When Br$_2$ on Si-terminated tetragonal MoSi$_2$(112) is calculated with rev-vdW-DF2, the shortest Br–Si bond length between adsorbate and surface is 2.30 Å and the internal Br-Br bond length of the adsorbate is 2.73 Å.

When atomic Br adsorbed on Si0.5Ge0.5(100)-(2×1), with one H on each dimer atom (θ = 0.82 nm⁻²) is calculated with r2SCAN+rVV10 (remark: one random arrangement of the alloy; a bond of the surface opens), the shortest bond from adsorbate Br to surface Si is 2.24 Å.

When Br atom adsorbed on the Si-terminated NbSi$_2$(10$\bar{1}$2) surface is calculated with rev-vdW-DF2, the shortest Br–Si bond length between adsorbate and surface is 2.37 Å and the shortest Br–Nb bond length between adsorbate and surface is 2.77 Å.

When SiBr$_2$I$_2$ on Si-terminated tetragonal WSi$_2$(112) is calculated with rev-vdW-DF2 (remark: an adsorbate has partly split; a pose with a barely broken bond is lower; some starts fell apart, so it may be short-lived), the shortest Br–Si bond length between adsorbate and surface is 2.37 Å, the shortest I–Si bond length between adsorbate and surface is 2.57 Å, the maximum Br-Si bond length within the adsorbate is 2.75 Å and the maximum Si-I bond length within the adsorbate is 2.97 Å.

We ran rev-vdW-DF2 on atomic Br adsorbed on bare NiSi(010), in the setting Pnma, whose b is the shortest axis (coverage 0.89 per nm²) (remark: may include a relaxation of the slab itself; the thin slab distorts; the surface is metastable, as it has a lower form) and found that its shortest bond from adsorbate Br to surface Si is 2.29 Å.